Simulation summary

- Ag₂InLu in Fm3̄m: PBE mean atomic volume 20.6 Å^3/atom